Simulation summary

| compound | symmetry | functional | effective mass of electrons [m0] |
|---|---|---|---|
| Ge2H6O2S | Cmcm | rVV10 | 0.78 |